{"compound": "NaTaOCl4", "system": "point defect Va_Na× in a sheet, 28 atoms per supercell, pure elements as reference", "method": "DFT (PBEsol)", "formation energy [eV]": 4.5}
{"compound": "RuRh5Al6", "space_group": "Immm", "method": "r2SCAN meta-GGA", "near-Fermi-level density of states (DOS, window half-width ≈ 0.4 eV) [states/eV per atom]": 0.170}
{"compound": "VPtSSe3", "space_group": "Cm", "system": "two-dimensional (2D) nanosheet, 2-layer stack", "method": "r2SCAN+D3(BJ)", "maximum local spin moment [Bohr magnetons]": 1.236}
{"compound": "pyrite platinum dinitride", "system": "point defect Mn_Pt, site fraction 1/16", "method": "vdW-DF-cx", "total magnetic moment per cell [Bohr magnetons]": 3, "maximum local spin moment [Bohr magnetons]": 2.945}
{"compound": "Sc5Pd4Si6", "space_group": "Immm", "system": "point defect Ag_Pd, doped with 8.33% silver", "method": "r2SCAN+D3(BJ)", "near-Fermi-level density of states (DOS, window half-width ≈ 0.4 eV) [states/eV per atom]": 0.288}
{"compound": "Sc3Ru2Al", "space_group": "P4/mmm", "system": "(110) slab, t_film = 9.1 Å", "method": "r2SCAN meta-GGA", "γ_surf [J/m2]": 1.9}
{"compound": "Rh5Zn4Si", "space_group": "P4/mmm", "system": "(101) slab, t_film = 11.6 Å", "method": "DFT (PBEsol)", "near-Fermi-level density of states (DOS, window half-width ≈ 0.2 eV) [states/eV per atom]": 0.561}
{"compound": "RuNi", "space_group": "P3m1", "system": "(11-20) surface, 3.9 Å film", "method": "r2SCAN meta-GGA", "γ_surf [J/m2]": 2.7}
{"compound": "Sn5SSe4", "space_group": "I4/mmm", "system": "(110) slab, t_film = 11.8 Å", "method": "HISS", "computed Eg [eV]": 1.2}
{"compound": "Sc4IrCo2", "space_group": "R-3m", "system": "(10-11) surface, 11.2 Å film", "method": "vdW-DF-cx", "near-Fermi-level density of states (DOS, window half-width ≈ 0.2 eV) [states/eV per atom]": 0.757}
{"compound": "Ga3Al4P6As", "space_group": "Cm", "method": "r2SCAN meta-GGA", "lattice constant a [angstrom]": 16.94, "unit-cell edge length b [angstrom]": 3.887, "length of lattice vector c [angstrom]": 9.517}
{"compound": "SrAlSi2", "space_group": "P-3m1", "system": "point defect H_i×, 32-atom supercell", "method": "r2SCAN meta-GGA", "near-Fermi-level density of states (DOS, window half-width ≈ 0.4 eV) [states/eV per atom]": 0.167}
{"compound": "Zr3RuRh2", "space_group": "P4/mmm", "system": "point defect Va_Zr× (next to 8 Rh), 24 atoms per supercell, pure elements as reference", "method": "PET-OMat-S (machine-learned potential)", "formation energy [eV]": 2.0}
{"compound": "Ag2CuSnSe4", "space_group": "I-4", "system": "(100) slab, t_film = 11.7 Å", "method": "GAM", "EA [eV]": 5.0}
{"compound": "V3GaO8", "space_group": "P1", "system": "Se substituting for O (site 6 of 8), 1 in 24", "method": "HISS", "remark": "doubtful: the cells may differ in a second way, such as a distortion that only some of them made, so their differences needn't come from the stated change", "computed largest gap near EF [eV]": 2.083, "computed energy separation between the highest filled and lowest empty states [eV]": 2.083, "maximum local spin moment [Bohr magnetons]": 0.950}
{"compound": "Sc3GaAl4N8", "space_group": "Cm", "system": "point defect Sr_Sc (site 1 of 3), site fraction 1/6", "method": "SCAN+rVV10", "total magnetic moment per cell [Bohr magnetons]": 0.999, "maximum local spin moment [Bohr magnetons]": 0.395}
{"compound": "BaFe2B2O7", "space_group": "R32", "system": "point defect Ru_Fe, site fraction 1/6", "method": "DFT (PBEsol)", "remark": "not the ground state", "total magnetic moment per cell [Bohr magnetons]": 24, "maximum local spin moment [Bohr magnetons]": 3.692}
{"compound": "hexagonal UPt3", "system": "(10-10) slab, t_film = 9.8 Å", "method": "HISS", "computed Eg [eV]": 0.0, "experiment": "bulk UPt3 (P63/mmc): band gap = 0 eV (a metal, no gap)"}
{"compound": "PdGa5", "space_group": "I4/mcm", "system": "neutral Ga-on-Pd antisite, 24-atom cell", "method": "DFT (PBEsol)", "remark": "doubtful", "near-Fermi-level density of states (DOS, window half-width ≈ 0.4 eV) [states/eV per atom]": 0.294}
{"compound": "W5Ag", "system": "film with its surfaces parallel to the (010) planes, approximately 14 Å thick, {100} in cubic notation", "method": "DFT (PBEsol)", "WF [eV]": 4.5}
{"compound": "Ag5ZnSb", "space_group": "P4/mmm", "system": "point defect Li_Zn, site fraction 1/4", "method": "SG4", "near-Fermi-level density of states (DOS, window half-width ≈ 0.4 eV) [states/eV per atom]": 0.357}
{"compound": "Rb2PtTe2", "space_group": "Immm", "method": "PET-OMat-S (machine-learned potential)", "formation enthalpy [eV/atom]": -0.8}
{"compound": "Rb2KNbO4", "space_group": "I-42m", "method": "r2SCAN meta-GGA", "lattice constant a [angstrom]": 5.697, "length of lattice vector c [angstrom]": 11.57}
{"compound": "BeCdSi2As4", "space_group": "I-4", "system": "point defect Al_Cd, site fraction 1/4", "method": "SCAN+rVV10", "substitutional energy [eV]": 0.1}